Calculated properties

| compound | space group | system | functional | remark | result |
|---|---|---|---|---|---|
| gaseous ZrF2(OH) | - | name: difluoro(hydroxo)zirconium | binary-encounter-Bethe (BEB) theory on Hartree-Fock orbitals with an ωB97M-V threshold | not checked against measurements; Hartree-Fock's electronic state may differ from DFT's | total electron-impact ionization cross section at 8 eV 0.0589 Å²; total electron-impact ionization cross section at 10 eV 0.336 Å²; total electron-impact ionization cross section at 12 eV 0.581 Å²; total electron-impact ionization cross section at 15 eV 0.931 Å²; total electron-impact ionization cross section at 20 eV 2.06 Å²; total electron-impact ionization cross section at 30 eV 4.24 Å² |
| gas-phase ligand exchange Pt(acac)2 + SiH2Cl2 → Pt(acac)Cl + SiH2ClOC(CH3)(CHC(CH3)(O)) | - | acac: acetylacetonate | r2SCAN-D4//ωB97X-D3(BJ) | not checked against measurements | transition-state enthalpy at 298 K (relative to the separated reactants, singlet path, step 2 of 2) 88.1 kJ/mol |
| clean Si0.5Ge0.5(001)-2×1 | - | band of the Si-H stretch of SiH bonded to two Cl and Si (one mode per cell) at the reacting site after the step SiH2Cl2(g) → SiHCl2* + H* (at the two atoms of one dimer (bare Si and bare Si)), 2.5 nm² cell | rev-vdW-DF2 | the product may have lower forms | mean length of the stretching bonds 1.494 Å |
| amorphous In2O3 | - | In atom (with a share of the trapped electrons; neighbours O at 2.19, 2.21, 2.32, 2.36 and 2.38 Å; nearest metal In at 2.89 Å; 3.18 Å from the defect) at interstitial H (charge -1; as a hydroxyl; nearest metals In at 2.7 Å, In at 2.7 Å, In at 2.8 Å, In at 3.0 Å and In at 3.1 Å) | r2SCAN | not checked against measurements; a learned potential made the glass; it may ionize in a larger cell; metals trap two of the electrons, and in HSE06 such forms are almost never as stable as charge +1; without the cell's charged background, about 0.2 eV higher per unit of positive charge; with the core hole its sign may differ | initial-state In 1s binding-energy shift (relative to its element's mean in the defect-free film) 0.49 eV; initial-state In 1s binding-energy shift (relative to the same atom without the defect) 0.48 eV |
| GaN | P63mc | slip by [0001] on (10-10), between atomic planes 1.84 Å apart | PBEsol on r2SCAN geometries | not checked against measurements; a relaxation didn't converge; the crystal came apart on this path, so it's no barrier to slip | unstable stacking fault energy (relaxed only along the normal) 4166 mJ/m² |
| β-Si$_3$N$_4$ | P6$_3$/m | P-on-N substitution, charge +1, spin 1/2, on the N site with 3 Si at a mean 1.73 Å, about C3h symmetry, nucleus: N with 3 Si at 1.73 Å, 5.77 Å from the atom with the most spin, mean of 2 alike | HSE06 | this charge is never the stable one | principal ¹⁴N hyperfine value (smallest in size) 0.19 MHz; principal ¹⁴N hyperfine value (middle in size) 0.19 MHz; principal ¹⁴N hyperfine value (largest in size) 1.19 MHz; core-polarization part of the isotropic ¹⁴N hyperfine coupling -0.28 MHz |
| cuprite (Cu$_2$O) | - | H–H complex (H$_{\mathrm{i}}$–H$_{\mathrm{i}}$), charge state 0 | r2SCAN | - | Bader charge of Cu (one atom 4.1 Å from the defect's centre) 0.58 e; Bader charge of Cu (one atom 5.4 Å from the defect's centre) 0.54 e |
| diamond cubic Si | Fd-3m | Mg on Si's site, net spin 2 μB at charge 0 and 1 μB at charge -1 | DD-r2SCAN | the spin is unsure; the carrier changes its orbital on the way; such barriers missed their lab check, and real ones can be far lower | Marcus capture barrier (electron capture at charge 0) 0.68 eV; Marcus capture barrier (hole capture at charge -1) 0.23 eV |